Simulation summary

With HSE12s, we obtain for substitutional cadmium on the tungsten site in δ-WN (1 out of 18) an electronic density of states near the Fermi level (within about 0.4 eV) of 0.303 states/eV per atom.